Calculated properties

Crystal	Symmetry	System	Theory	Remark	Result
Ca2InBi5	I4/mmm, no. 139	neutral In-on-Bi antisite defect (next to 8 Bi and 4 Ca), 32-atom cell	r²SCAN	-	mean outward shift of the defect site's first shell of neighbours -0.035 Å; largest shift of a host atom 0.074 Å
NbWMo	-	film, in (110) orientation,, about 8 Å thick ({10-10} on the underlying hexagonal axes), with Ta for the outermost W	HSE06	-	computed band gap 0.00 eV
SrAg2Al5	Immm, no. 71	substitutional Mg impurity at the Ag site, 1 in 8	r²SCAN	-	density of states within about 0.4 eV of the Fermi level 0.284 states/eV per atom
yttrium disulfide	P2_1/c, no. 14	(001)-oriented surface, 3.9 Å film	TM	doubtful: it includes the strain energy of another functional's geometry	surface energy 0.59 J/m²
Sc2As	P-62m	-	LDA	-	energy of formation -1.06 eV per atom
RuAl2	Fddd	Au substituting for Al, 1 in 16	HSE06	doubtful: it includes the strain energy of another functional's geometry	substitution energy 2.61 eV
Pt4Zn3Ga	I4/mmm, no. 139	(100)-oriented surface, 8.0 Å film	r²SCAN	-	computed band gap 0.00 eV
Ti3Ni3Ge2Si	P-62m	-	PBEsol	-	density of states within about 0.2 eV of the Fermi level 0.682 states/eV per atom; shear modulus (Hill average) 95.36 GPa; Young's modulus (Hill average) 243.1 GPa; elastic constant C11 289.7 GPa; elastic constant C12 115.9 GPa; elastic constant C13 134.6 GPa
In4GaP4Sb	Imm2, no. 44	(100)-oriented surface, 4.2 Å film	r²SCAN	-	ionization potential 4.75 eV
La4GeBiTe2	P2/m	Sb substituting for Bi, 1 in 4	LDA	doubtful: it includes the strain energy of another functional's geometry	substitution energy -0.43 eV
In2GaSb3	P3m1, no. 156	substitutional Ge impurity at the Sb site (site 4 of 6), 1 in 18	r²SCAN	-	lattice constant a 4.494 Å; lattice constant c 22.41 Å; mean distance from the doped site to its 4 nearest neighbours 2.582 Å; change in volume per atom -1.371 %
Nb3Te	Pm-3n, no. 223	-	r²SCAN	-	density of states within about 0.4 eV of the Fermi level 0.500 states/eV per atom